A Ga atom (bonded to 4 O at 1.83 to 1.90 Å) in amorphous indium-gallium oxide (1:5 In:Ga) (undefected host, quenched structure no. 6) was studied in r2SCAN (remark: such values missed their lab check; a learned potential made the glass), where its ⁷¹Ga quadrupolar coupling constant C_Q equals 14.9 MHz and its electric-field-gradient (EFG) asymmetry η equals 0.85. Within HSE06, the Ga_As defect near the Al2O3/In0.5Ga0.5As(001) interface with cation termination (in In0.5Ga0.5As, 0.7 Å from Al2O3/In0.5Ga0.5As interface 2, lower cation-terminated In0.5Ga0.5As(001) face, site coordinated by 2 Ga and 2 In) (remark: one site in one model; one charge is only metastable; includes a wider rearrangement of the stack; not converged with the cell's size; its depth differs with its charge; this method missed its lab check) is found to have a Fermi level position above the In0.5Ga0.5As VBM where the stable charge state changes between 0 and -1 of 1.07 eV, a (0/-1) charge transition level below the CBM of In0.5Ga0.5As of -0.55 eV, a Fermi level above the amorphous Al2O3 VBM at which charge states 0 and -1 have equal formation energy of 3.00 eV, a trap level (0/-1) below E_C of a-Al2O3 of 2.44 eV, a Fermi level position above the In0.5Ga0.5As VBM where the stable charge state changes between 0 and -2 of 0.91 eV and a (0/-2) charge transition level below the CBM of In0.5Ga0.5As of -0.39 eV. Within r2SCAN molecular dynamics, the recoil ejection of Hf from the surface of reconstructed m-HfO2(001) (initially bare) with 2.8 O→S substitutions per nm² (kick along the outward normal to the Hf atom, which has 4 Hf-O and 2 Hf-S bonds to the surface and lies 1.16 Å below the highest atom, 1.06 nm² cell at 0 K, one trajectory after a recoil of 16.98 eV, the departing fragment being the kicked atoms with any ligands that hung on them, less any that have broken away) is found to have a decelerating force on the departing fragment at 117.97 fs of 5.17 eV/Å, a decelerating force on the departing fragment at 154.83 fs of 2.15 eV/Å, a decelerating force on the departing fragment at 209.59 fs of -0.57 eV/Å, a decelerating force on the departing fragment at 270.78 fs of -2.80 eV/Å and a decelerating force on the departing fragment at 321.13 fs of 2.09 eV/Å. Within CCSD(T)//ωB97X-D3(BJ), the gas-phase dissociative ionization e⁻ + Mo(NtBu)Me → MoMe + NtBu⁺ (rearranged) + 2 e⁻ (remark: not checked against measurements; some of this molecule's thresholds have a large triples correction) is found to have a thermodynamic threshold energy at 0 K of 10.62 eV. Within r2SCAN-D4//ωB97X-D3(BJ), the gas-phase ligand exchange WOF4 + BCl3 → WOClF3 + BCl2F (remark: not checked against measurements) is found to have a relative enthalpy ΔH of the singlet TS in step 2 of 2 at 298 K (separated reactants as zero) of 15.2 kJ/mol. an isolated ZnO(0001) slab of 6 cation planes built from the P6_3mc wurtzite phase (2×2 slab, positive and negative faces covered with OH⁻ and H⁺, respectively, at 1 per 36 Å² each) was studied in r2SCAN on r2SCAN+rVV10 geometries (remark: not checked against measurements; unsure, as the film's gap is nearly or fully closed in r2SCAN+rVV10; includes the effect of the field from its faces' net charge; the bare film is only metastable), where its E(products) − E(reactants) per pair of charges put on the faces when the bare slab takes up H2O equals -3.607 eV. An O atom (bonded to 2 In and 1 Zn; 2.58 Å from the defect) at interstitial H (charge -1; as H on metal; nearest metals Zn at 1.7 Å, Zn at 2.0 Å, In at 2.0 Å, In at 2.8 Å and Zn at 3.3 Å) in amorphous indium-zinc oxide (1:2 In:Zn) was studied in LAK on r2SCAN geometries (remark: such values missed their lab check; a learned potential made the glass; it may ionize in a larger cell; usually not the lowest form at this charge), where its ¹⁷O quadrupole coupling C_Q (eQV_zz/h) equals 3.66 MHz. An O atom (in CO; bonded to C) of the adsorbed product of the step CoCp(CO)2 → Co(C5H5)(CO)* + CO* on adsorbate-free Ni(111) (1.20 nm⁻² coverage) was studied in r2SCAN ΔSCF on r2SCAN+rVV10 geometries (remark: its lab check passed, but had no case like this; the product may have lower forms), where its O 1s core-level binding energy (CLBE, Fermi-level reference, aligned to one measured peak) equals 530.77 eV. F grain-boundary diffusion in fcc Ir along the Σ5 (210)[001] symmetric tilt boundary was studied in PBEsol (remark: the same calculation in r2SCAN missed its lab check), where its E_m of the substitutional F–Ir vacancy pair along [001] equals 1.88 eV, its E_m of the substitutional F–Ir vacancy pair along [1-20] equals 2.08 eV, its activation energy for migration of interstitial F along [001] equals 1.17 eV and its activation energy for migration of interstitial F along [1-20] equals 1.25 eV. the TiN/o-ZrO2/TiN stack in short circuit ((001)-oriented Pca2_1 film, Ti-terminated (111) electrodes) (8 cation planes thick, rock-salt TiN strained to fit the film, abrupt single-domain model, polarization counted from cubic fluorite, with 1/2 O removed and 1/2 F added for each outermost cation at its top interface, polarized away from the top interface) was studied in LDA on r2SCAN+rVV10 geometries (remark: not checked against measurements; a band edge is near the Fermi level in r2SCAN+rVV10, so carriers may spill into the film), where its out-of-plane electric field in the film (negative when opposite to the polarization) equals -2.0 MV/cm. F trapped at a vacancy of Ta in Ta2AlC (space group P63/mmc) (F next to 3 Al and 1 Ta) was studied in PBEsol on rescaled r2SCAN geometries (remark: not checked against measurements), where its vacancy trapping energy of interstitial fluorine neglecting zero-point energy (positive when trapping is favorable) equals 0.88 eV and its E_b(F–vacancy) for interstitial F (positive = bound, incl. r²SCAN ZPE) equals 0.87 eV. the aqueous conversion of [Co(C5H7O2)(OH)(H2O)3]⁺ (octahedral, singlet, ligand bound by 2 carbonyl O) to [Co(C5H7O2)(OH)(H2O)3]⁺ (octahedral, quintet, ligand bound by 2 carbonyl O) (ligand, in any protonation state: acetylacetonate) was studied in r2SCAN-D4/SMD//B3LYP-D4 with no outer waters (remark: not checked against measurements), where its standard Gibbs free energy change at 25 °C equals 22.1 kJ/mol.